DFT results

r2SCAN run on Ca2P2Se6 [P21/c, monoclinic], temperature: 600, carriers: electrons, doping: 19 finished: AMSET n-type PF_best/PF_worst at 600 K and the optimal doping for the best axis = 2.3, peak n-type ZT at 600 K with an assumed lattice thermal conductivity = 0.22, conduction-band deformation potential = 0.8 eV, high-frequency dielectric constant used as input to AMSET = 6.1, static dielectric constant used in AMSET = 11.3, effective polar-mode energy Epo = 23 meV
r2SCAN run on Cu3VSe4 [P-43m], temperature: 600, carriers: electrons, doping: 19 finished: AMSET n-type PF_best/PF_worst at 600 K and the optimal doping for the best axis = 1.0, peak n-type ZT at 600 K with an assumed lattice thermal conductivity = 0.63, conduction-band deformation potential = 1.7 eV, high-frequency dielectric constant used as input to AMSET = 8.0
r2SCAN run on CsGaS2-mC16 [C2/c, monoclinic], temperature: 600, carriers: electrons, doping: 19 finished: AMSET n-type PF_best/PF_worst at 600 K and the optimal doping for the best axis = 18.6, peak n-type ZT at 600 K with an assumed lattice thermal conductivity = 0.22, conduction-band deformation potential = 0.7 eV, high-frequency dielectric constant used as input to AMSET = 3.5, static dielectric constant used in AMSET = 7.8, effective polar-mode energy Epo = 17 meV